Computed values

crystal	symmetry	case	functional	remark	result
RhCuAl2	P2/m	-	revPBE	doubtful: it includes the strain energy of another functional's geometry	energy of formation -0.43 eV/atom
Sn4Se3S	Pm-3m	on the lattice of Pb4Se3S	MACE-MPA-0 (machine-learned potential)	-	longitudinal speed of sound in a polycrystal 3.353 km/s; transverse speed of sound in a polycrystal 1.929 km/s; elastic Debye temperature 206.4 K
WMoP₂Br₂	No. 187	-	PBE+D3(BJ)	-	density 7.881 g/cm³; mean distance to the nearest neighbour 2.540 Å; lattice constant a 3.158 Å; lattice constant c 12.24 Å; mean distance from the Br site to its 3 nearest neighbours 2.646 Å
Hf₂TiNb₃N₆	No. 156	-	PBEsol	-	density of states within about 0.4 eV of the Fermi level 0.394 states/eV per atom
CoNi₂Al₂	No. 139	-	MACE-MPA-0 (machine-learned potential)	-	shear modulus (Hill average) 75.85 GPa; Young's modulus (Hill average) 197.3 GPa; elastic constant C11 218.3 GPa; elastic constant C12 146.1 GPa; elastic constant C13 135.9 GPa; elastic constant C33 212.8 GPa
HfTi3Si4	Pmmm	-	RPBE	-	computed band gap 0.00 eV
CdCl₂	-	two-dimensional (2D) nanosheet	PBE	-	mean in-plane Young's modulus of the sheet 24.17 N/m
In₂GaP₃	No. 44	uniaxial [001] strain of -2.4%	LDA	without LO-TO splitting	top optical phonon 374 cm-1